Simulation summary

With r2SCAN+U, we obtain for cubic VNaF6 (space group Fm-3m) (element: K) a mean binding energy of potassium in the interstices of 4.68 eV per atom, an average K intercalation voltage of 4.68 V, a volume expansion upon K insertion of 3.0 %, an energy above the convex hull of competing phases when fully loaded with potassium of 14 meV atom⁻¹ and a magnitude of ΔV per incorporated K atom of 4.1 Å³. Calculations on orthorhombic SnCdNiLa6 (space group Immm) with r²SCAN yield a D_calc of 6.58 g/cm^3, an energy relative to competing phases of 77 meV atom⁻¹, a cohesion energy of 3.96 eV per atom and a N(EF) of 1.08 per eV per atom. Calculations on tetragonal LuNaTe2 (space group I41/amd) with r2SCAN+rVV10 yield a mean atomic volume of 29.4 A^3/atom. Calculations on rhombohedral Os3ReTh2 (space group R-3m) with r²SCAN yield a magnetization M of 0.00 Bohr magnetons per atom.